Calculated properties

[r2SCAN+U shifted to the HSE06 gap] triclinic CeHfV2O6 (cerium hafnium vanadium oxide) (space group #1): refractive index at 589 nm (at 66° from b) = 2.21, refractive index at 589 nm (at 10° from a) = 2.40, refractive index at 589 nm (at 24° from c) = 2.71
[r2SCAN meta-GGA] orthorhombic Mg-Pt-In compound Mg2Pt5In (space group #55): interband ε2 (0.5 eV) = 55, interband ε2 (0.75 eV) = 31, interband ε2 (1 eV) = 38, interband ε2 (1.25 eV) = 38, interband ε2 (1.5 eV) = 45, interband ε2 (2 eV) = 32
[HSE06 hybrid DFT] rhombohedral CsUBr6 (cesium uranium bromide) (space group #166): calculated least direct gap = 2.67 eV
[r2SCAN meta-GGA] La2MgGa (space group P4/mmm): resistivity times mean free path along worst axis = 19.2 ×10⁻¹⁶ Ω m²